Simulation summary

When an O atom (neighbours Ga at 1.92 Å (which has 4 O), Ga at 1.99 Å (4 O), Ga at 2.07 Å (5 O), Zn at 2.16 Å (4 O)) in amorphous multicomponent oxide with In, Ga and Zn cations in a mole ratio of 1:3:2 (melt-quench model no. 5, without defects, 1 eV smearing, energy calibration from the experimental ZnO peak position) is calculated with r²SCAN with a full core hole (remark: such values missed their lab check; a learned potential made the glass), the photon energy at which the O K-edge absorption cross section first reaches 0.25 Mb is 532.91 eV, the centroid energy of the O K-edge absorption spectrum between 528 and 548 eV is 538.41 eV, the O K-edge XAS peak position (1st of 3 peaks) is 534.5 eV, the energy position of oxygen K-edge XANES peak 2 of 3 is 537.4 eV and the O K-edge absorption peak energy (3rd of 3 peaks) is 545.1 eV.
When a lanthanum-on-hafnium substitution complexed with a vacant oxygen site in hafnium zirconate (space group Pc, No. 7) (polar orthorhombic phase, Hf and Zr in alternate (001) planes, charge +2, spin 1/2, on the O site with 2 Hf and 1 Zr at a mean 2.11 Å, about C1 symmetry, nucleus: Zr with 7 O at 2.03 to 2.28 Å, 2.28 Å from the atom with the most spin) is calculated with r²SCAN on HSE06 geometries (remark: the defect's images may have set the spin's place; the isotropic part lacks core polarization; in a test radical the isotropic part was over 25% off the all-electron value), the ⁹¹Zr anisotropic hyperfine coupling constant b (A∥ = a + 2b) is -0.56 MHz.
When an ordered monolayer of the carboxylic acid C5H10O2 (R-COOH → RCOO* + ½ H2, R = butyl) on bare RuAl(110) surface is calculated with r²SCAN+rVV10 on rev-vdW-DF2 geometries (remark: not checked against measurements; r2SCAN+rVV10's magnetism here may be an artefact; a small difference, which magnifies errors), the reaction energy ΔEr per molecule inserted into the monolayer (from 3.19 to 3.99 molecules/nm², negative if downhill) is -1.4 eV and the reaction energy ΔEr per molecule inserted into the monolayer (from 3.99 to 5.32 molecules/nm², negative if downhill) is -1.7 eV.
When interstitial H in a non-crystalline In-Sn-Zn mixed oxide (In:Sn:Zn = 4:1:1 by moles of metal) is calculated with HISS (remark: a learned potential made the glass; not checked against measurements; some of its traps are shallow in r2SCAN, and may ionise in a larger cell), the sample-to-sample standard deviation of the +1/-1 charge-state transition level, between the ground-state sites of each charge is 0.11 eV.